DFT results

Formula; Space group; Case; Functional; Remark; Result
Ru₂Al₃; #139; substitutional Ru on the Al sublattice paired with a single Al vacancy; PBEsol; "the same calculation in r2SCAN missed its lab check on diffusion in compounds; its lowest form is Ru vacancy plus 2 × Ru on Al's site; uses lower magnetic states in which it wasn't relaxed"; "migration barrier in the basal plane 1.18 eV; activation enthalpy of diffusion perpendicular to c, ΔHf + ΔHm, at stoichiometry and 300 °C 4.50 eV; basal-plane migration barrier relative to the lowest metastable state on the path 0.83 eV; saddle-point energy relative to the unreconstructed defect, in the basal plane 0.77 eV"
loss of one H atom from adsorbed C₂H₅ to the surface, forming CH₃CH* and H*, on Si-terminated TaSi₂(10-12); -; -; rev-vdW-DF2; -; "C-H bond length in the transition state (breaking bond) 1.75 Å; abs(ν_imag) at the TS, rigid slab 916 1/cm; net Bader charge of the adsorbate at the transition state -1.06 e; ΔZPE‡ (forward) -0.14 eV"